Calculated properties

Task: estimate the RPBE//r2SCAN+rVV10 result for a neutral Sb atom on Ge's site in Ge(110) surface with Cl termination (cell cross-section 1.36 nm² parallel to the surface) (remark: r2SCAN+rVV10 missed its lab check; includes the strain of a crowded layer).
Answer: segregation energy, 6th atomic layer → first (top) atomic layer (negative = favourable) -0.44 eV, 6th-to-2nd-layer segregation energy, negative when segregation is favoured -0.39 eV, 6th-to-3rd-layer segregation energy, negative when segregation is favoured -0.10 eV, E_seg(6→4), negative = favourable -0.07 eV and E_seg(6→1) with the top-site Cl removed as ½ Cl2, negative if favourable -0.47 eV